Calculated properties

Q: What does PBEsol+D3(BJ) give for CaMg2Bi2 (Fmmm)?
A: The mean density of states in a window of roughly ±0.4 eV centred on E_F is 0.157 states/eV per atom.

Q: What does PET-MAD-S 1.6 (machine-learned potential) give for Ti5W (Cmmm)?
A: The ΔH_f is 0.04 eV per atom.